- F-covered α-cristobalite SiO2(101), 4.9 F per nm², ligand transfer F* + SnCl4 → Cl* + SnFCl3, which hands Cl to a top Si atom (originally bonded to 3 O and 1 F), 1.63 nm² cell: transition-state theory on RPBE//r2SCAN+rVV10 (remark: r2SCAN+rVV10 missed its lab check on barriers) common logarithm of the reaction frequency per free site in s⁻¹ at 150 °C, gas supplied at 1 Torr -27.4, common logarithm of the reaction frequency per free site in s⁻¹ at 250 °C, gas supplied at 1 Torr -22.1, common logarithm of the reaction frequency per free site in s⁻¹ at 350 °C, gas supplied at 1 Torr -18.4
- dimerized Ge(100)-(2×1) with one terminal Ge-H bond per dimer atom, etch step (*Ge)2(*GeH)Ge(NH2) + HCl(g) → (*Ge)2GeCl(NH2) + *GeH2 (HCl breaking the Ge-Ge dimer bond), 1.28 nm² cell: transition-state theory on r2SCAN+rVV10 (remark: this method missed its lab check on barriers; a higher saddle may lie on the way) decadic logarithm of the barrier-crossing frequency per vacant site in s⁻¹ from the gas at 1 Torr and 250 °C -4.5, decadic logarithm of the barrier-crossing frequency per vacant site in s⁻¹ from the gas at 1 Torr and 600 °C -1.5
- adsorbate-free Si(001)-(2×1), reaction B2H6(g) → BH3* + BH3* (dissociative adsorption; the two halves go to opposite ends of two neighbouring dimers) at whichever two nearby dimer atoms give the lowest path (bare Si and bare Si), 2.36 nm² cell: transition-state theory on RPBE//r2SCAN+rVV10 (remark: r2SCAN+rVV10 missed its lab check on barriers) log10 of the number of barrier crossings per second per free site from the gas at 1 Torr, 400 °C 0.0, log10 of the number of barrier crossings per second per free site from the gas at 1 Torr, 600 °C 0.5, log10 of the number of barrier crossings per second per free site from the gas at 1 Torr, 800 °C 0.9, log10 of the number of barrier crossings per second per free site from the gas at 1 Torr, 1000 °C 1.2